{"formula": "C17H9Cl2NO3Zn", "sg": "No. 2", "xc": "r2SCAN+rVV10", "hole eff. mass (3° from a) [m_e]": 2.2, "effective mass of holes at 5° to the b-axis [m_e]": 7.2, "mh* (5° from c*) [m_e]": 21}